- monoclinic HfO2 (P2_1/c), substitutional titanium on the hafnium site paired with substitutional zirconium on the hafnium site, charge -1, spin 1/2, about C1 symmetry, nucleus: O with 2 Hf at 2.00 to 2.09 Å and 1 Ti at 2.05 Å, 2.05 Å from the atom with the most spin: DD-PBE0 on HSE06 geometries isotropic ¹⁷O hyperfine coupling a 4.27 MHz, axial ¹⁷O hyperfine coupling b (A∥ = a + 2b) -2.14 MHz, quadrupole coupling eQVzz/h of ¹⁷O 0.91 MHz, net spin on the atom (in its Voronoi cell) 0.018 electrons
- monoclinic ZrO2 (P2_1/c), substitutional chlorine on the oxygen site paired with fluorine in an interstitial position, charge +1, spin 1/2, on the O site with 3 Zr at a mean 2.09 Å, about C1 symmetry, nucleus: O with 3 Zr at 2.18 to 2.37 Å and 1 Cl at 2.21 Å, with the most spin: HSE06 hybrid DFT (remark: this charge is never the stable one) isotropic ¹⁷O hyperfine coupling a -54.2 MHz, axial ¹⁷O hyperfine coupling b (A∥ = a + 2b) -107 MHz, quadrupole coupling eQVzz/h of ¹⁷O -10.3 MHz, field-gradient asymmetry η 0.18, net spin on the atom (in its Voronoi cell) 0.667 electrons, net s spin on the atom (in its PAW sphere) 0.011 electrons
- alpha-Al2O3 (R-3c), Zn on Al's site next to a vacancy of O, charge +2, spin 1/2, about C1 symmetry, nucleus: O with 4 Al at 1.87 to 1.96 Å, 3.77 Å from the atom with the most spin: DD-PBE0 on HSE06 geometries isotropic ¹⁷O hyperfine coupling a -3.92 MHz, axial ¹⁷O hyperfine coupling b (A∥ = a + 2b) -3.82 MHz, quadrupole coupling eQVzz/h of ¹⁷O 2.42 MHz, net spin on the atom (in its Voronoi cell) 0.021 electrons
- β-Ga2O3 (C2/m), Ca on Ga's site next to interstitial Ga, charge +1, spin 1/2, on the Ga site with 6 O at a mean 2.00 Å, about C1 symmetry, nucleus: O with 3 Ga at 1.82 to 1.84 Å, 1.82 Å from the atom with the most spin: DD-PBE0 on HSE06 geometries (remark: this charge is never the stable one) isotropic ¹⁷O hyperfine coupling a -83.5 MHz, axial ¹⁷O hyperfine coupling b (A∥ = a + 2b) -8.07 MHz, quadrupole coupling eQVzz/h of ¹⁷O 6.15 MHz, net spin on the atom (in its Voronoi cell) 0.056 electrons
- magnesium oxide MgO, substitutional nitrogen on the oxygen site paired with an oxygen vacancy, charge 0, spin 1/2, about C2v symmetry, nucleus: O with 6 Mg at 2.09 to 2.13 Å, 2.09 Å from the atom with the most spin, mean of 4 alike: HSE06 hybrid DFT isotropic ¹⁷O hyperfine coupling a -16.2 MHz, axial ¹⁷O hyperfine coupling b (A∥ = a + 2b) -3.03 MHz, quadrupole coupling eQVzz/h of ¹⁷O -0.54 MHz, field-gradient asymmetry η 0.87, net spin on the atom (in its Voronoi cell) 0.020 electrons, net s spin on the atom (in its PAW sphere) 0.002 electrons